First-principles data

compound & symmetry & functional & result \\
\hline
Sr3MoN4 & C2/c & r²SCAN & average net Bader charge per Sr atom 1.50 e; average net Bader charge per Mo atom 2.06 e; average net Bader charge per N atom -1.64 e \\
SrY$_2$Ag$_2$ & P4/mbm & r²SCAN & average net Bader charge per Sr atom 1.03 e; average net Bader charge per Y atom 1.37 e; average net Bader charge per Ag atom -1.88 e \\